Computed values

According to GGA-PBEsol, Ti5Nb [Cm] has a magnetic moment of 0.0 μB/atom. At the r2SCAN+rVV10 level, LiTlTe [P4/nmm] shows a density of 6.64 g/cm³, an energy above competing phases of 27 meV/atom and a cohesive energy of 2.88 eV/atom.